When SrNb2C2 (No. 10) ((010) plane strained biaxially by -2%) is calculated with BLYP, the atomic volume is 18.0 Å3/atom.
When YSc2GaN4 (No. 139) is calculated with r2SCAN meta-GGA, the electron effective mass m* is 0.34 m_e.
When ordered AlSe0.25S0.75 (No. 156) is calculated with r2SCAN+D3(BJ) (remark: doubtful: it includes the strain energy of another functional's geometry), the heat of formation is -0.99 eV/atom.
We ran PET-OMAD-S (machine-learned potential) on Mg3B5C (Amm2) (+1.2% biaxial strain in the (010) plane) and found that its ΔE vs. the undeformed cell is 3.128 meV per atom and its average in-plane stress (tensile positive) is 4.423 GPa.
We ran MS2 on AgSbSe2 (No. 166) (lattice fixed to that of AgAsSe2) and found that its density of electronic states g(E) within roughly 0.2 eV on either side of the Fermi level is 0.196 states/eV per atom and its average electron speed at the Fermi level is 5.701 10⁵ m/s.
We ran GFN1-xTB (tight binding) on PbSi5N8 (No. 6) and found that its atomic volume is 12.3 Å3/atom.
When h-WO3 (No. 191) (uniaxial strain ∥ [11-20]: +1%) is calculated with GLLB-SC (remark: doubtful), the electron effective mass m* is 0.40 m_e. Experimentally, unstrained WO3 (P21/c) has an electron mass of 0.9 m_e (298 K, approximate value).
We ran RPBE on Mn2GaAl (Pmmm) (no spin) and found that its density of electronic states g(E) within roughly 0.4 eV on either side of the Fermi level is 1.846 states/eV per atom and its ΔE vs. FM start is 563.0 meV per Mn atom.